DFT results

GW (G0W0@PBE) run on akimotoite (magnesium metasilicate) [R-3, #148] finished: theoretical VBM–CBM gap = 8.8 eV; vs experimental value: MgSiO3 (enstatite, Pbca): band gap 8.8 eV (300 K, normal-incidence specular reflectance)
HSE06 hybrid DFT run on Pb2SnTiO6 [Pmm2, #25] finished: theoretical VBM–CBM gap = 3.4 eV
r²SCAN+D3(BJ) run on InGa5Al2S8 [P3m1, #156] finished: theoretical VBM–CBM gap = 1.5 eV
DFT-LDA run on BaCaRu2O6 [P4/mmm, #123], at the lattice parameters of BaCaSn2O6 finished: theoretical VBM–CBM gap = 0.0 eV
PBE0 run on TiSi2C3 [P3m1, #156], (0001) plane strained biaxially by -4.5% finished: theoretical VBM–CBM gap = 2.2 eV
r²SCANh run on La2ScYO6 [P21/c] finished: theoretical VBM–CBM gap = 5.8 eV
DFT (PBE) run on B2 thallium(I) bromide, at the lattice parameters of TlCl finished: theoretical VBM–CBM gap = 1.7 eV; vs experimental value: unstrained TlBr (cubic, Pm-3m): band gap 2.68 eV (298 K)
HSE06 hybrid DFT run on SnPb3Se4 [Pm-3m, #221] finished: theoretical VBM–CBM gap = 0.0 eV
r²SCAN0 run on La2Ti2O7 [Fd-3m], on the lattice of La2Hf2O7 finished: theoretical VBM–CBM gap = 5.1 eV; vs experimental value: unstrained La2Ti2O7 (monoclinic perovskite, P21): band gap 3.8 eV
DFT (PBEsol) run on ZrTaGe2 [Pmm2, #25], -2.4% [010] uniaxial strain, lateral dimensions fixed finished: theoretical VBM–CBM gap = 0.0 eV
GW (G0W0@PBE) run on calcium zirconate [P3m1, #156], (0001) plane strained biaxially by -2% finished: theoretical VBM–CBM gap = 5.3 eV
r²SCAN+rVV10 run on TiTaC2 [Fd-3m, #227] finished: theoretical VBM–CBM gap = 0.0 eV